Within RPA@r2SCAN, Pd₇Cu (#139) (remark: doubtful: it includes the strain energy of another functional's geometry) is found to have a formation energy of 0.0 eV atom⁻¹.